DFT results

CuAu-ordered Ga2PAs, biaxial ε∥ = -1%, (001) plane
functional: WC
strain-induced change in total energy: 1.730 meV per atom
average in-plane stress (tensile positive): -1.289 GPa